Simulation summary

hybrid DFT (HSE06) gives an Al substitutional on Si in alpha-quartz silicon dioxide (charge +1, spin 1, about C2 symmetry, nucleus: O with 2 Si at 1.59 to 1.64 Å, 2.55 Å from the atom with the most spin, mean of 2 alike) (remark: HSE06, which gave the structure, may spread the hole too far) a ¹⁷O A-tensor eigenvalue of smallest magnitude of 4.35 MHz, a principal component of A(¹⁷O) with the second-largest magnitude of 4.48 MHz, a ¹⁷O principal hyperfine coupling constant (largest in magnitude) of -13.3 MHz and a core-polarisation term of the isotropic ¹⁷O HFCC of 4.84 MHz.